r²SCAN+U predicts that MgCr3O9 (Cc) has a field gradient Vzz (Mg) of 0.69 ×10²¹ V/m², a field gradient's asymmetry (Mg) of 0.39, a quadrupole coupling size (Mg) of 3.34 MHz and a highest NQR line (Mg) of 0.973 MHz. DFT-r2SCAN predicts that NiP2Y2 (P63/mmc) has a field gradient Vzz (Y) of -1.23 ×10²¹ V/m², a field gradient's asymmetry (Y) of 0.00, a field gradient Vzz (Ni) of 4.42 ×10²¹ V/m², a field gradient's asymmetry (Ni) of 0.00, a quadrupole coupling size (Ni) of 17.3 MHz and a highest NQR line (Ni) of 8.66 MHz. DFT-r2SCAN predicts that YPdAg2 (Cmcm) has a field gradient Vzz (Ag) of 2.14 ×10²¹ V/m² and a field gradient's asymmetry (Ag) of 0.85. DFT-r2SCAN predicts that PPd2SnSr (P4/nmm) has a field gradient Vzz (P) of 0.23 ×10²¹ V/m² and a field gradient's asymmetry (P) of 0.00. DFT-r2SCAN gives KNaO2Zn (C2/c) a field gradient Vzz (K) of 2.73 ×10²¹ V/m², a field gradient's asymmetry (K) of 0.70, a quadrupole coupling size (K) of 3.99 MHz, a highest NQR line (K) of 2.15 MHz, a field gradient Vzz (Na) of 1.71 ×10²¹ V/m² and a field gradient's asymmetry (Na) of 0.49. DFT-r2SCAN gives BiCuOTe (P4/nmm) a field gradient Vzz (Bi) of -9.66 ×10²¹ V/m², a field gradient's asymmetry (Bi) of 0.00, a quadrupole coupling size (Bi) of 98.6 MHz, a highest NQR line (Bi) of 16.4 MHz, a field gradient Vzz (Cu) of -0.86 ×10²¹ V/m² and a field gradient's asymmetry (Cu) of 0.00. r²SCAN+rVV10 predicts that Cl2FrI (R-3m) has a field gradient Vzz (Cl) of 21.9 ×10²¹ V/m², a field gradient's asymmetry (Cl) of 0.00, a quadrupole coupling size (Cl) of 43.2 MHz and a highest NQR line (Cl) of 21.6 MHz. DFT-r2SCAN predicts that Ag2F8RhSr (P2/m) has a field gradient Vzz (Ag) of 4.36 ×10²¹ V/m², a field gradient's asymmetry (Ag) of 0.52, a field gradient Vzz (Sr) of 6.45 ×10²¹ V/m², a field gradient's asymmetry (Sr) of 0.28, a quadrupole coupling size (Sr) of 47.6 MHz and a highest NQR line (Sr) of 7.88 MHz.